{"compound": "complex of a Si vacancy and 3 added H near the a-SiO2/a-InGaZnO4 interface", "system": "1.8 Å into the amorphous SiO2 from interface 1", "method": "TASK", "remark": "one site in one model; a metastable level in HSE06; includes a wider rearrangement of the stack; an unsure charge correction; the same calculation in HSE06 missed its lab check", "(0/-1) charge transition level above the VBM of amorphous InGaZnO4 [eV]": 0.36}